First-principles data

Task: estimate the RPBE//rev-vdW-DF2 result for the reaction Rh(acac)(cod)* + O* → Rh(cyclo[CH2CH2CHCHCH2CHCHCH])(acac)* + OH* on Rh(111) precovered with 7.6 O per nm² (1.57 nm² cell, acac: acetylacetonate, cod: 1,5-cyclooctadiene) (remark: the layer has a lower arrangement that the search missed; the layer rearranges into a higher form than its reference, and a lower one may exist; the search may have missed a lower arrangement of the layer; the clean surface's cell may differ in width; it binds differently on the clean surface).
Answer: ETS(covered) − ETS(clean), both relative to the gas phase 1.68 eV

Q: What does rev-vdW-DF2 give for the reaction Mo(acac)3* + O* → Mo(acac)2* + CH3C(O)2CHC(CH3)O* on Mo(110) precovered with 6.8 O per nm² (1.75 nm² cell, acac: acetylacetonate) (remark: this method missed its lab check on clean surfaces' barriers; a lower path, on which other bonds change too, may exist; the clean surface's cell may differ in width; the clean surface's value is doubtful)?
A: The ETS(covered) − ETS(clean), both relative to the gas phase is 1.97 eV.

Q: What does RPBE//rev-vdW-DF2 give for the cleavage of adsorbed N2H4 into 2 surface-bound NH2 fragments on the (211) surface of iridium already carrying 1.6 acetylacetonate groups per square nanometer (1.82 nm² cell, acac: acetylacetonate) (remark: the layer has a lower arrangement that the search missed; the layer rearranges into a higher form than its reference, and a lower one may exist; the search may have missed a lower arrangement of the layer; the clean surface's cell may differ in width)?
A: The ETS(covered) − ETS(clean), both relative to the gas phase is -0.12 eV.